DFT results

Task: estimate the revPBE+D3(BJ) result for In$_2$PN in P$\bar{4}$m2 (remark: doubtful: it includes the strain energy of another functional's geometry).
Answer: formation energy referenced to the F$\bar{4}$3m phases of InP and InN 130.8 meV per atom